compound  symmetry  system  functional  remark  result
Sc2O3  Ia-3  Li migration by the interstitial mechanism, bixbyite, charge +1  HSE06  -  E_mig for 3D diffusion 0.54 eV
rubidium tetrafluoroborate  Pnma, orthorhombic  neutral Va_F center, site 8d at 0.08 0.04 0.81, F-rich  r2SCAN  -  formation energy 6.7 eV
CaFe0.5Mg0.5Si2O6  C2/c  random alloy  r2SCAN+U  -  average volume per atom 11 Å³ per atom
Ba4 In6 O13(010) surface  Iba2, orthorhombic  InO-terminated, with O beneath, from the bulk band edges  r2SCAN  -  EA 4.5 eV
sulvanite-type copper niobium sulfide  -  P_S center  r2SCAN with HSE06 band edges  further charges may be stable  number of unpaired electrons per defect of charge 0 1; number of unpaired electrons per defect of charge -1 0.00
cuprite (dicopper oxide)  -  H_i–Va_O center  HSE06  the atom fills the vacancy; shallow levels aren't counted  max. stable charge state 1 e
Al2 Au1 Cu1 Te4(101) surface  I-4, tetragonal  Te-terminated, with Al beneath, from the bulk band edges  HSE06  -  VBM depth below vacuum 5.6 eV
(Lu0.1In0.9)2Si2O7  C2/m, monoclinic  configurationally random alloy  HSE06  -  calculated bandgap energy 4.8 eV
P2 S6 Zr1  P4_2/m, tetragonal  Br_S center, site 8k at 0.21 0.31 0.18  r2SCAN with HSE06 band edges  -  number of unpaired electrons per defect of charge +1 0.00; number of unpaired electrons per defect of charge 0 1; number of unpaired electrons per defect of charge -1 0.00
copper(II) hexafluorotitanate(010) surface  P-1, triclinic  F-terminated, with 2 F beneath  r2SCAN  -  mean of the two principal surface stresses (tension positive) 0.2 N/m
K6ZnBi5  Pmmn  (010) surface, ending in K over Bi  r2SCAN+rVV10  -  change in distance of the outermost K atoms from the slab midplane on relaxation -0.38 Å
Al2Sn(BO3)2F2  I41/amd  Sb on Sn's site  r2SCAN with HSE06 band edges  further charges may be stable  number of unpaired electrons per defect of charge +1 0.00; number of unpaired electrons per defect of charge 0 1; number of unpaired electrons per defect of charge -1 2; number of unpaired electrons per defect of charge -2 1; number of unpaired electrons per defect of charge -3 0.00
Bi1 Se3 Y1  P2_1/m, monoclinic  H_i center, in the growth that favours it most  r2SCAN+rVV10 with HSE06 band edges  -  defect formation energy at the valence band maximum (q = +1) 0.49 eV; defect formation energy at the valence band maximum (q = -1) 2.99 eV
CoNi3Si4  Pm  (100) surface, ending in half a plane of Si over 2 Ni and, on the other side, ending in half a plane of Si over Si and CoNi  r2SCAN  -  mean specific surface energy 2.50 J/m2; average tensile surface stress (τ11 + τ22)/2 2.3 N/m
La1 Mg1 Ni4(100) surface  F-43m, cubic  terminated by 2 Ni, with La beneath and, on the other side, Mg-terminated, with 2 Ni beneath  r2SCAN  -  mean specific surface energy 1.47 J/m2; average tensile surface stress (τ11 + τ22)/2 1.8 N/m
IGZO  -  As_i migration, ordered crystalline, +3 charge state  HSE06  this method missed its lab check  diffusion barrier along [0 1 0] 1.46 eV
Ba1 Ge4 Rh2 S6  Pbca, orthorhombic  O_S center, site 8c at 0.01 0.11 0.96, in the growth that favours it most  r2SCAN with HSE06 band edges  -  defect formation energy at the valence band maximum (q = 0) 0.81 eV; defect formation energy at the valence band maximum (q = -1) 2.63 eV; defect formation energy at the valence band maximum (q = -2) 3.85 eV
Bi3 La1 Mg3  R-3, rhombohedral  La_i center, in the growth that favours it most  r2SCAN+rVV10 with HSE06 band edges  -  defect formation energy at the valence band maximum (q = +3) -1.42 eV; defect formation energy at the valence band maximum (q = +2) -0.74 eV; defect formation energy at the valence band maximum (q = +1) 0.07 eV; defect formation energy at the valence band maximum (q = 0) 1.00 eV
zinc dibromide  I4_1/acd, tetragonal  Cu_Zn center, in the growth that favours it most  r2SCAN+rVV10 with HSE06 band edges  -  defect formation energy at the valence band maximum (q = +1) 1.01 eV; defect formation energy at the valence band maximum (q = 0) 1.36 eV; defect formation energy at the valence band maximum (q = -1) 3.43 eV
HgBeS2  I-42d  (101) surface, ending in half a plane of S over Hg, from the bulk band edges  r2SCAN  -  EA 4.7 eV
Al20 Sc1 V2(100) surface  Fd-3m, cubic  terminated by Sc (out of ScAl4), with 4 Al beneath and, on the other side, terminated by 2 Al, with 4 Al (out of ScAl4) and 2 Al beneath  r2SCAN  -  mean specific surface energy 1.19 J/m2; average tensile surface stress (τ11 + τ22)/2 2.7 N/m
theta-Al2O3  C2/m  Si on Al's site next to a vacancy of Al  HSE06  the host may rearrange around Si_Al–v_Al(+1)  pair binding energy ((Si_Al-Va_Al) (q = +1) formed from Si_Al (q = +1) + Va_Al (q = 0), energy cost of separating the pair) -0.16 eV
Y4Zr3O12  P-1  Zr vacancy, site 2i at 0.15 0.6 0.33  HSE06  -  (4+/3+) thermodynamic transition level above the valence band edge 0.89 eV; (4+/3+) thermodynamic transition level below the conduction band edge 4.94 eV; (+/0) thermodynamic transition level above the valence band edge 1.49 eV; (+/0) thermodynamic transition level below the conduction band edge 4.33 eV; (0/-) thermodynamic transition level above the valence band edge 2.00 eV; (0/-) thermodynamic transition level below the conduction band edge 3.82 eV
Si2N2O  Cmc21  F on O's site next to a vacancy of N  PBE0  F_O–v_N(+4) may not be converged; F_O–v_N can rearrange into a lower defect; at or just beyond a band edge in HSE06  (4+/2+) thermodynamic transition level above the valence band edge 0.36 eV; (4+/2+) thermodynamic transition level below the conduction band edge 7.00 eV